DFT results

When a neutral Ca vacancy in Ca2SnGe2 (P4/mbm) (30-atom cell) is calculated with r2SCAN meta-GGA, the mean outward relaxation of the nearest neighbours around the defect is -0.022 angstrom and the largest displacement magnitude among host-lattice atoms is 0.068 angstrom. We ran DFT-LDA on a neutral Si-on-Pd antisite in PtPdSi2 (Pmn21) (32-atom cell) and found that its mean outward relaxation of the nearest neighbours around the defect is 0.026 angstrom and its largest displacement magnitude among host-lattice atoms is 0.180 angstrom.